DFT results

| Compound | Space group | Theory | Remark | Formation energy [eV per atom] |
|---|---|---|---|---|
| Mg2RuGa | P63/mmc | hybrid DFT (HSE06) | doubtful: it includes the strain energy of another functional's geometry | -0.24 |
| monoclinic PbCs2Br4 | C2/m | DFT (PBEsol) | - | -1.56 |